Within HISS, the Pb1 S2 Se1 Sn2(110) surface [Cmc2_1] (17.0 Å film) (remark: doubtful: it includes the strain energy of another functional's geometry) is found to have a γ_surf of -0.02 J m⁻².

Within SevenNet-0 (machine-learned potential), the Cd1 Sn1 Yb1(10-10) surface [P-62m] (12.9 Å film) is found to have a γ_surf of 0.81 J m⁻².

Within DFT-r2SCAN, the ordered GaP0.2As0.6Sb0.2(11-20) surface [R3m] (6.1 Å film) is found to have a γ_surf of 0.69 J m⁻².

Within DFT-PBEsol, the Bi2 S1 Sc2 Sr2(100) surface [I4/mmm] (9.7 Å film) is found to have a γ_surf of 0.69 J m⁻².

the C1 S5 Y5(100) surface [C2/m] (5.7 Å film) was studied in DFT-HSE06 (remark: doubtful: it includes the strain energy of another functional's geometry), where its γ_surf equals 1.41 J m⁻².

Within PET-MAD-S 1.6 (machine-learned potential), the C8 La1(10-11) surface [P6/mmm] (6.3 Å film) is found to have a γ_surf of 0.97 J m⁻².

the perovskite LuGaO3(001) surface (10.3 Å film) was studied in DFT-r2SCAN, where its γ_surf equals 1.67 J m⁻².

The (100) surface of BaLaFeO4 [I4mm] (7.5 Å film) was studied in DFT-r2SCAN, where its γ_surf equals 0.90 J m⁻².

Within DFT (LDA), the ordered MgS0.5Se0.5(100) surface [Pmmn] (7.5 Å film) (remark: doubtful: it includes the strain energy of another functional's geometry) is found to have a γ_surf of 1.06 J m⁻².

Within WC, the ordered GaP0.6As0.4(100) surface [C2] (17.5 Å film) (remark: doubtful: it includes the strain energy of another functional's geometry) is found to have a γ_surf of 1.11 J m⁻².

Within DFT-PBEsol, the Mg3 Sn1 Zn2(110) surface [P4/mmm] (4.7 Å film) is found to have a γ_surf of 0.67 J m⁻².

Within PET-OMat-S (machine-learned potential), the Rh1 Ru5(001) surface [C2/m] (8.5 Å film) is found to have a γ_surf of 2.34 J m⁻².

Within r2SCAN+rVV10, the (11-20) surface of RuCo2Ag [P3m1] (7.9 Å film) (remark: doubtful: it includes the strain energy of another functional's geometry) is found to have a γ_surf of 2.08 J m⁻².

Within r2SCAN+D3(BJ), the Nb1 Pd2(100) surface [I4/mmm] (6.7 Å film) is found to have a γ_surf of 2.98 J m⁻².

the Cu2 Ge1 O3(010) surface [Cc] (5.3 Å film) was studied in DFT-PBEsol, where its γ_surf equals 0.68 J m⁻².

the Cd2 Mg1 S3(100) surface [Cmc2_1] (18.4 Å film) was studied in PET-OMAD-S+D3(BJ) (machine-learned potential), where its γ_surf equals 0.63 J m⁻².

the In5 Ta1 Ti6(010) surface [Cmmm] (13.1 Å film) was studied in DFT-HSE06 (remark: doubtful: it includes the strain energy of another functional's geometry), where its γ_surf equals 1.39 J m⁻².

Within DFT (LDA), the As1 Ca1 Pt1(110) surface [Pmc2_1] (11.7 Å film) (remark: doubtful: it includes the strain energy of another functional's geometry) is found to have a γ_surf of 1.25 J m⁻².

Within DFT-r2SCAN, the (100) surface of Ti2Ni2CuAl5 [P4/mbm] (13.0 Å film) is found to have a γ_surf of 2.07 J m⁻².

Within DFT-HSE06, the Au4 Pd3 Y1(100) surface [I4/mmm] (6.1 Å film) (remark: doubtful: it includes the strain energy of another functional's geometry) is found to have a γ_surf of 1.15 J m⁻².

Within AM05, the Ca1 Cu6 Y2(10-10) surface [P6/mmm] (18.8 Å film) (remark: doubtful: it includes the strain energy of another functional's geometry) is found to have a γ_surf of 1.65 J m⁻².

Within PET-OMat-S (machine-learned potential), the Co1 Cr1 V2(110) surface [P4/mmm] (6.1 Å film) is found to have a γ_surf of 2.68 J m⁻².

Within DFT-r2SCAN, the (100) surface of PdAuAgIn [I-4m2] (10.4 Å film) is found to have a γ_surf of 1.02 J m⁻².

the Cs2 Ni1 Po2(010) surface [Immm] (8.4 Å film) was studied in vdW-DF-C09 (remark: doubtful: it includes the strain energy of another functional's geometry), where its γ_surf equals 0.43 J m⁻².

the Cu2 V3(001) surface [I4/mmm] (20.6 Å film) was studied in GAM (remark: doubtful: it includes the strain energy of another functional's geometry), where its γ_surf equals 1.93 J m⁻².

Within DFT-r2SCAN, the (10-10) surface of Y3NiGa3Si2 [P-62m] (17.6 Å film) is found to have a γ_surf of 1.09 J m⁻².

the Au1 Pt2 Zn3(110) surface [P4/mmm] (8.0 Å film) was studied in DFT-HSE06 (remark: doubtful: it includes the strain energy of another functional's geometry), where its γ_surf equals 1.42 J m⁻².

the F1 H3 K2 Mg1(100) surface [Immm] (9.9 Å film) was studied in HISS (remark: doubtful: it includes the strain energy of another functional's geometry), where its γ_surf equals 0.37 J m⁻².

the As1 Ta1 Te1(001) surface [Immm] (12.9 Å film) was studied in BLYP (remark: doubtful: it includes the strain energy of another functional's geometry), where its γ_surf equals 0.56 J m⁻².

Within HSE12, the Al2 Mg1 Pt5(100) surface [I4/mmm] (6.0 Å film) (remark: doubtful: it includes the strain energy of another functional's geometry) is found to have a γ_surf of 1.79 J m⁻².

The (110) surface plane of BaSiF6 (barium hexafluorosilicate) [Fm-3m] (12.1 Å film) was studied in DFT-r2SCAN, where its γ_surf equals 0.51 J m⁻².

Within MEAM (force field), the Pd1 V1(110) surface [P4/mmm] (5.6 Å film) is found to have a γ_surf of 2.41 J m⁻².